When KLaSiSe$_4$ (space group P2$_1$, No. 4) is calculated with sX-LDA, the calculated widest gap near the Fermi level is 2.691 eV and the calculated gap between filled and empty levels is 2.691 eV.
When a neutral cadmium vacancy (VCd) (site 1 of 2) in PbCd$_2$Hg$_2$Se$_5$ (space group P1, No. 1) (supercell of 30 atoms) is calculated with HSE06, the calculated widest gap near the Fermi level is 1.159 eV and the calculated gap between filled and empty levels is 0.282 eV.
When Au$_4$FBr$_3$ (space group Cmm2, No. 35) is calculated with HSE06+D3(BJ), the calculated widest gap near the Fermi level is 2.122 eV and the calculated gap between filled and empty levels is 2.122 eV.
When NiV2O6 (space group C2/c) is calculated with HSE06 (remark: doubtful: two programs disagree under PBEsol), the calculated widest gap near the Fermi level is 4.095 eV and the calculated gap between filled and empty levels is 4.095 eV.